First-principles data

compound & symmetry & method & remark & energy of mixing from Cd6S5Se and Cd6Te5Se in the P31m structure [meV/atom] \\
\hline
Cd6Te3S2Se & Cm, #8 & optB88-vdW & doubtful: it includes the strain energy of another functional's geometry & 16.09 \\